DFT results

crystal & case & theory & remark & common logarithm of the defect's diffusion coefficient in cm² s⁻¹, charge state +1, 100 °C & common logarithm of the defect's diffusion coefficient in cm² s⁻¹, charge state +1, 200 °C & common logarithm of the defect's diffusion coefficient in cm² s⁻¹, charge state +1, 300 °C & common logarithm of the defect's diffusion coefficient in cm² s⁻¹, charge state +1, 400 °C \\
\hline
H_i in a-InGaZnO$_4$ & 168-atom model no. 7 & DD-PBE0 + transition-state theory with r2SCAN prefactors & a learned potential made the glass; the activation energy is too high, to judge by measurements & -16.2 & -13.3 & -11.3 & -10.0 \\